Computed values

Task: estimate the GGA-PBEsol result for adsorbed atomic H on the (111) surface of Rh (space group Fm-3m) (unreconstructed, with the B step (close-packed, with a triangular microfacet), on the vicinal (332) surface with terraces 12.3 Å wide, one H per 8.0 Å of step, with H in the terrace's middle, in an fcc hollow, bonded to 3 Rh of the terrace).
Answer: height relative to the unrelaxed terrace 0.93 Å and d_min(H-Rh) 1.84 Å